{"compound": "Al2Y", "space_group": "Fd-3m", "system": "stoichiometric crystal", "method": "r2SCAN + transition-state theory with r2SCAN vibrations", "remark": "this method missed its lab check on diffusion in compounds; a lower path may exist", "diffusion activation energy Q of Al for net transport, not tracer diffusion, at 300 °C [eV]": 2.68, "log10 of the mass-transport (non-tracer) diffusion coefficient of Al in cm²/s at 100 °C": -36.9, "log10 of the mass-transport (non-tracer) diffusion coefficient of Al in cm²/s at 300 °C": -24.3, "log10 of the mass-transport (non-tracer) diffusion coefficient of Al in cm²/s at 400 °C": -20.8, "D0 of Al for net transport (not tracer diffusion) [cm²/s]": 0.2, "diffusion activation volume of Al, net mass transport rather than tracer [atomic volumes]": 0.75}
{"compound": "regular Si-O bond near the interface of SiO2 on the polar faces of 4H-SiC", "system": "0.1 Å into the amorphous SiO2 from interface 1, the Si face, (0001), of 4H-SiC against SiO2, total charge 0, reaction: Si-O + H2 → Si-H + H-O", "method": "r2SCAN + transition-state theory with a kT/h prefactor", "remark": "one path at one site in one model; not checked against measurements", "decadic logarithm of the ZPVE-corrected rate constant of the reverse reaction in s⁻¹ at 125 °C": 4.8, "decadic logarithm of the ZPVE-corrected rate constant of the reverse reaction in s⁻¹ at 400 °C": 8.3}